PBEsol ΔSCF on r²SCAN geometries run on baddeleyite (ZrO2), tantalum atom occupying a zirconium lattice site paired with a silicon atom occupying a zirconium lattice site, charge +1, atom: Ta with 7 O at 1.95 to 2.24 Å, part of the defect (remark: such values missed their lab check, which had only other elements; the frozen core may make Ta's shifts 10 to 20% too large) finished: core-level Ta 4f binding-energy shift (relative to Ta on Zr's site at charge +1) = -0.34 eV